formula & symmetry & system & theory & remark & result \\
\hline
VTaCSi & R3m, No. 160 & P = 5 GPa & DFT-PBEsol & - & DOS within ~0.2 eV of EF 0.894 states/eV per atom; average electron speed at the Fermi level 3.496 10⁵ m/s \\
Fe2IrPd3Ni2 & Pmmm & - & optB88-vdW & - & DOS within ~0.2 eV of EF 0.933 states/eV per atom; spin polarization around the Fermi energy -30.10 %; highest spin moment of any atom 3.053 μB \\
Ni3PdSiGe3 & Pm, No. 6 & - & DFT (r2SCAN) & - & DOS within ~0.2 eV of EF 0.287 states/eV per atom \\
ZrTaSiN & R3m & - & WC & - & DOS within ~0.2 eV of EF 0.379 states/eV per atom; average electron speed at the Fermi level 4.086 10⁵ m/s \\
Nb4CN3 & R-3m, No. 166 & [0001], [1-100] shear strain component = +3% & DFT-PBE & - & DOS within ~0.2 eV of EF 0.421 states/eV per atom \\
Ag3Cu3Sn2 & Pmm2 & -0.5% biaxial strain in the (001) plane & DFT (LDA) & - & DOS within ~0.2 eV of EF 0.269 states/eV per atom; strain energy Es 0.315 meV/atom; half-trace of the in-plane stress tensor (compression negative) -0.410 GPa \\
AsBi3 & Cm & - & DFT (r2SCAN) & - & DOS within ~0.2 eV of EF 0.228 states/eV per atom; average electron speed at the Fermi level 7.685 10⁵ m/s \\
RhCaO2S & P4/mmm, No. 123 & - & AM05 & - & DOS within ~0.2 eV of EF 1.001 states/eV per atom \\
ordered Sn0.25Ge0.75 & P-4m2, No. 115 & - & DFT-PBEsol & - & DOS within ~0.2 eV of EF 0.055 states/eV per atom \\
NbScH2 & Pmmm, No. 47 & (100)-plane biaxial strain: +3.6%, cell clamped out of plane & DFT-PBEsol & - & DOS within ~0.2 eV of EF 0.476 states/eV per atom \\
VHfTe4 & - & 2D sheet & DFT (LDA) & - & DOS within ~0.2 eV of EF 0.566 states/eV per atom; spin polarization around the Fermi energy 55.42 %; highest spin moment of any atom 1.496 μB \\
ZrCuHg2 & F-43m & - & DFT (r2SCAN) & - & DOS within ~0.2 eV of EF 0.392 states/eV per atom; average electron speed at the Fermi level 6.032 10⁵ m/s \\
SnMn3 & P63/mmc, No. 194 & (0001) biaxial strain, ε = +0.8% & DFT-PBEsol & doubtful & DOS within ~0.2 eV of EF 0.975 states/eV per atom; spin polarization around the Fermi energy 15.57 % \\
SnIn5 & R32, No. 155 & (0001)-plane biaxial strain: +2%, cell clamped out of plane & PBE+SOC & doubtful: the k-mesh, or the interpolation on it, may be too coarse & DOS within ~0.2 eV of EF 0.532 states/eV per atom \\
PbLi & Fd-3m, No. 227 & - & DFT-PBE & - & DOS within ~0.2 eV of EF 0.419 states/eV per atom \\
Pb3Ge2 & R-3m, No. 166 & - & DFT (LDA) & - & DOS within ~0.2 eV of EF 0.475 states/eV per atom \\
PbSrGe2O6 & P4/mmm & - & WC & doubtful & DOS within ~0.2 eV of EF 0.033 states/eV per atom \\
CuAg2Sb & P3m1, No. 156 & P = 2.5 GPa & DFT-PBEsol & - & DOS within ~0.2 eV of EF 0.347 states/eV per atom \\
NiPdPtCo & Pm, No. 6 & (001) biaxial strain, ε = -1% & DFT-PBEsol & - & DOS within ~0.2 eV of EF 1.236 states/eV per atom; spin polarization around the Fermi energy -63.11 %; highest spin moment of any atom 1.881 μB; strain energy Es 2.444 meV/atom; half-trace of the in-plane stress tensor (compression negative) -3.118 GPa \\
Al3Pt & P4/mmm, No. 123 & - & PBEsol+SOC & - & DOS within ~0.2 eV of EF 0.330 states/eV per atom; average electron speed at the Fermi level 8.264 10⁵ m/s \\
CoAu2PtSi4 & Pm, No. 6 & - & MS2 & - & DOS within ~0.2 eV of EF 0.351 states/eV per atom \\
Hf4PbC3Ge2 & R3m, No. 160 & P = 6 GPa & DFT (LDA) & - & DOS within ~0.2 eV of EF 0.425 states/eV per atom \\
SnSi2 & I41/amd, No. 141 & - & DFT (r2SCAN) & doubtful & DOS within ~0.2 eV of EF 0.301 states/eV per atom \\
AgIn4AuSn4 & C2 & - & DFT-PBEsol & - & DOS within ~0.2 eV of EF 0.425 states/eV per atom \\
PdIrSi2 & Pmn21, No. 31 & - & DFT-PBEsol & - & DOS within ~0.2 eV of EF 0.182 states/eV per atom \\
Co5Ru3 & Pmm2, No. 25 & - & DFT (LDA) & - & DOS within ~0.2 eV of EF 1.491 states/eV per atom \\
ordered Ga0.5Al0.5Sb & C2/m, No. 12 & (001) biaxial strain, ε = +1% & revPBE & doubtful: the k-mesh, or the interpolation on it, may be too coarse & DOS within ~0.2 eV of EF 0.354 states/eV per atom; average electron speed at the Fermi level 9.598 10⁵ m/s \\
RuMo & P4/mmm, No. 123 & - & DFT (LDA) & - & DOS within ~0.2 eV of EF 1.004 states/eV per atom; average electron speed at the Fermi level 6.381 10⁵ m/s \\
Ru2Gd & Fd-3m, No. 227 & (001) biaxial strain, ε = +2.4% & DFT (LDA) & - & DOS within ~0.2 eV of EF 1.107 states/eV per atom; spin polarization around the Fermi energy 12.14 %; highest spin moment of any atom 6.784 μB; strain energy Es 5.882 meV/atom; half-trace of the in-plane stress tensor (compression negative) 2.327 GPa \\
Ag2TaW & Imm2, No. 44 & P = 12 GPa & DFT (r2SCAN) & doubtful: the cells may differ in a second way, such as a distortion that only some of them made, so their differences needn't come from the stated change & DOS within ~0.2 eV of EF 0.742 states/eV per atom; average electron speed at the Fermi level 3.765 10⁵ m/s \\
PtSnSe4 & P2/m, No. 10 & same cell size and shape as SnPtS4 & PBE+D3(BJ) & - & DOS within ~0.2 eV of EF 0.109 states/eV per atom \\
MoK2Cl6 & Fm-3m, No. 225 & (111)-plane biaxial strain: +2.25%, cell clamped out of plane & DFT-PBE & - & DOS within ~0.2 eV of EF 0.591 states/eV per atom; spin polarization around the Fermi energy 100 %; highest spin moment of any atom 1.696 μB \\